When the (100) surface of LaAgIn5 (P4/mmm) is calculated with r²SCAN+rVV10, the surface energy γ is 0.84 J/m².